Calculated properties

Compound; System; Method; Remark; Core-level C 1s binding-energy shift (relative to C bonded to 2 C and S in gaseous PhSH) [eV]; Initial-state part of the C 1s shift (relative to C bonded to 2 C and S in gaseous PhSH) [eV]; Final-state (screening) part of the C 1s shift (relative to C bonded to 2 C and S in gaseous PhSH) [eV]
amorphous SiO2 bearing 4.1 silicon-bound CH3 groups per square nanometer; "C atom (in a molecule with no bond to the surface; bonded to 2 C and S) of intact adsorbed PhSH, areal coverage of 0.69 per square nanometer"; r²SCAN ΔSCF on r²SCAN+rVV10 geometries; "not checked against measurements; one small patch, and a learned potential made the glass"; -1.04; -0.25; -0.79